With HSE06 hybrid DFT, we obtain for Na substituting for Sb (6-fold site) in Sb4Te3 (R-3m) (1 in 16) a calculated energy gap between occupied and unoccupied states of 0.000 eV.